An interstitial Cu atom in monoclinic HfO2 [P21/c] (charge +2, spin 1/2, about Ci symmetry, nucleus: Hf with 7 O at 2.02 to 2.29 Å, 3.29 Å from the atom with the most spin, mean of 2 alike) was studied in r²SCAN on HSE06 geometries (remark: hardly checked against measurements for such a metal; the isotropic part lacks core polarization), where its isotropic component of the ¹⁷⁷Hf hyperfine tensor equals -2.60 MHz and its axial hyperfine constant b of hafnium-177 with A∥ = a + 2b equals 0.07 MHz.